According to TASK, a regular Al atom (as a self-trapping site) near the interface of amorphous Al2O3 on amorphous InGa3Zn2O8 (a-Al2O3 side, 1.9 Å from interface 2, site with 4 O nearest neighbors) (remark: one site in one model; shallow levels aren't counted) has an only stable charge state within the gap of amorphous InGa3Zn2O8 of 0.00 e.
According to HSE06, Sn on Ga's site near the interface of amorphous HfO2 on amorphous InGa3Zn2O8 (6.3 Å into the amorphous InGa3Zn2O8 from interface 1, at a site bonded to 5 O) (remark: one site in one model; shallow levels aren't counted) has an only stable charge state within the gap of amorphous InGa3Zn2O8 of 1 e.